| compound | symmetry | case | method | remark | result |
|---|---|---|---|---|---|
| Ru2Al3 | I4/mmm, #139 | Hf(Ru) | DFT (r2SCAN) | not checked against measurements | solution energy (against bulk Hf and bulk Ru) 1.51 eV |
| Mo2C | Pbcn, #60 | Pt(i) | RPBE on r2SCAN geometries | not checked against measurements; a lower, disordered structure isn't counted | solution energy (against bulk Pt) 5.41 eV |
| extra germanium atom in porous organosilicate glass (SiCOH) with a 2:3 methyl-to-Si ratio | - | charge state 0, ground-state site in each structural model, averaged over models | HSE06 on r2SCAN geometries | not checked against measurements; the glass is a bond-switching model | solution energy (against a free Ge atom) -1.90 eV |
| Ta4N5 | I4/m, #87 | Ti(Ta) | RPBE on r2SCAN geometries | not checked against measurements | solution energy (against bulk Ti and bulk Ta) -1.32 eV |
| TiAlN2 | I41/amd, #141 | one B atom captured by the Ti monovacancy, B incorporated from B2H6 (releasing H2), 3 N neighbours, one Al_Ti antisite, including vacancy formation, removed Ti referred to elemental Ti | r2SCAN+rVV10 on rescaled r2SCAN geometries | not checked against measurements | solution energy (without zero-point energy) 4.13 eV; solution energy (with zero-point energy from r2SCAN) 3.84 eV |
| RuSi | Pm-3m | interstitial Co | DFT (r2SCAN) | not checked against measurements; a structure wasn't relaxed in its final electronic state | solution energy (against bulk Co) 5.82 eV |
| Au | Fm-3m, #225 | F(i), lowest-energy site, F coordinated by 4 Au, relative to gas-phase F2 | RPBE on rescaled r2SCAN geometries | not checked against measurements | solution energy (without zero-point energy) 0.19 eV; solution energy (with zero-point energy from r2SCAN) 0.21 eV |
| P_i in amorphous Hf41Si11N48 | - | largest interstitial voids as initial sites, relaxed, arithmetic mean over sites | DFT (r2SCAN) | not checked against measurements; a learned potential made the glass | solution energy (against bulk P) -0.88 eV |
| CoSi | P213 | interstitial Br, most stable site, Br next to 3 Co and 3 Si, host Co displaced off the lattice sites, Br taken from HBr with release of H2 | DFT (r2SCAN) | not checked against measurements; the small cell strains the interstitial, raising its energy | solution energy (without zero-point energy) 11.66 eV; solution energy (with zero-point energy) 11.67 eV |
| Si22C22O33H66 model of organosilicate glass (SiCOH) with a methyl-to-silicon ratio of 1 | - | one NO molecule, min.-energy site, 1 cell, d(center–nearest atom) = 2.72 Å in pristine glass, min. contact d(O···H) = 2.57 Å | r2SCAN+rVV10 | not checked against measurements; the glass is a bond-switching model; the search can miss sites where the gas takes an electron or reacts | solution energy (from the free gas, negative if bound) -0.29 eV; zero-point correction to the solution energy 0.03 eV |
| Ni3Si | Pm-3m, #221 | Ir(Ni) | RPBE on r2SCAN geometries | not checked against measurements | solution energy (against bulk Ir and bulk Ni) 0.33 eV |
| Nb4N3 | I4/mmm, #139 | substitutional vanadium on the Nb site, most favorable crystallographically distinct site, rich conditions limited only by the pure elements or spontaneous vacancies, no other intermetallics or compounds included | PBEsol on r2SCAN geometries | not checked against measurements | solution energy (Nb-rich, V from bulk V) 0.30 eV; solution energy (N-rich, V from bulk V) -1.74 eV |
| NiSi2 | Fm-3m, #225 | Pt(Ni), Δμi ≤ 0 and vacancy E_f ≥ 0 as the only bounds on the rich limits, no limits from other compounds | optB86b-vdW on r2SCAN geometries | not checked against measurements | solution energy (Ni-rich, Pt from bulk Pt) 0.07 eV; solution energy (Si-rich, Pt from bulk Pt) -0.91 eV |
| Li_i in amorphous TiSi2O6 | - | charge state +1, EF at midgap, averaged over the lowest-energy site of each cell | DFT (r2SCAN) | not checked against measurements; a learned potential made the glass | solution energy (against bulk Li) -3.23 eV; solution energy (against a free Li atom) -4.81 eV |
| WN | Pm-3m, #221 | Na(W) | DFT (r2SCAN) | not checked against measurements | solution energy (against bulk Na and bulk W) 3.48 eV |
| MoN | Pnma, #62 | one He atom captured by the Mo monovacancy, He surrounded by 6 N and 4 Mo, including the cost of creating the vacancy, relative to gas-phase He and pure elemental Mo | DFT (r2SCAN) | not checked against measurements; the defect's cell may have distorted, which slightly raises its energy | solution energy (without zero-point energy) 2.14 eV; solution energy (with zero-point energy) 2.25 eV |
| NiSi | Pnma, #62 | Os(Si), Δμi ≤ 0 and vacancy E_f ≥ 0 as the only bounds on the rich limits, no limits from other compounds | PBEsol on r2SCAN geometries | not checked against measurements | solution energy (Ni-rich, Os from bulk Os) 2.14 eV; solution energy (Si-rich, Os from bulk Os) 3.32 eV |
| Co_i in amorphous MgSiO3 | - | charge state 0, ground-state site in each structural model, averaged over models | HSE06 on r2SCAN geometries | not checked against measurements; a learned potential made the glass; the glass settled further in some cells | solution energy (against a free Co atom) -0.78 eV |
| ZrB2 | P6/mmm | Li on Zr's site | DFT (r2SCAN) | not checked against measurements; may not be converged with the cell's size | solution energy (against bulk Li and bulk Zr) 2.95 eV |
| Ni2Al3 | P-3m1 | In on Al's site, the lowest of the inequivalent sites, rich limits set by the pure elements or spontaneous vacancies, ignoring other compounds | optB86b-vdW on r2SCAN geometries | not checked against measurements | solution energy (Ni-rich, In from bulk In) 0.00 eV; solution energy (Al-rich, In from bulk In) 1.03 eV |
| PtAl2 | Fm-3m, #225 | Ni(Pt), Δμi ≤ 0 and vacancy E_f ≥ 0 as the only bounds on the rich limits, no limits from other compounds | DFT (r2SCAN) | not checked against measurements | solution energy (Pt-rich, Ni from bulk Ni) 1.64 eV; solution energy (Al-rich, Ni from bulk Ni) -1.26 eV |
| Si30B8O72 model of borosilicate glass with four B for every 15 Si | - | one N2 molecule, min.-energy site, 1 cell, d(center–nearest atom) = 3.16 Å in pristine glass, min. contact d(N···O) = 3.08 Å | r2SCAN on r2SCAN+rVV10 geometries | not checked against measurements; the glass is a bond-switching model | solution energy (from the free gas, negative if bound) -0.08 eV |
| Mo3Si | Pm-3n, #223 | Y(Si), Δμi ≤ 0 and vacancy E_f ≥ 0 as the only bounds on the rich limits, no limits from other compounds | RPBE on r2SCAN geometries | not checked against measurements | solution energy (Mo-rich, Y from bulk Y) 3.05 eV; solution energy (Si-rich, Y from bulk Y) 4.28 eV |
| IrSi | Pnma, #62 | Mo(Ir) | RPBE on r2SCAN geometries | not checked against measurements | solution energy (against bulk Mo and bulk Ir) 1.32 eV |
| TaSi2 | P6222, #180 | Rh(Ta) | DFT (r2SCAN) | not checked against measurements | solution energy (against bulk Rh and bulk Ta) 1.07 eV |